Simulation summary

We ran r2SCAN + harmonic transition-state theory on a dangling bond on an As atom bonded to three Ga, near the HfO2–GaAs(110) interface (1.2 Å into the GaAs from interface 2, the lower (110) face of GaAs against HfO2, total charge 0, reaction: As-H → bare As + H in a nearby bond) (remark: one path at one site in one model; the bonds that change differ from those named; only H's modes are counted; no tunnelling; not checked against measurements) and found that its kH/kD for the forward reaction at 125 °C is 2.8, its kH/kD for the forward reaction at 400 °C is 1.9, its reverse H/D kinetic isotope effect at 125 °C is 2.7 and its reverse H/D kinetic isotope effect at 400 °C is 1.9.